Calculations on a (001) film of Pt4NiCu4 (about 7 Å thick (on the ordered crystal's own axes), with Ag for the outermost Cu) with HSE06 yield an electronic DOS in a window of about ±0.2 eV centered on the Fermi energy of 0.516 states/eV per atom.
With PBEsol, we obtain for the neutral V_{P} defect (next to 3 Al and 3 In) in rhombohedral AlIn3P4 in R-3m, no. 166 (vs. pure elements, 32 atoms/cell) an energy of formation of 0.3 eV.